With r2SCAN meta-GGA, we obtain for tetragonal HfO4V (P-4m2, no. 115) a highest spin moment of any atom of 1.094 μB.
Calculations on monoclinic Bi2Cr2O11Ti2 (C2/m, no. 12) with PBE+U yield a highest spin moment of any atom of 2.350 μB.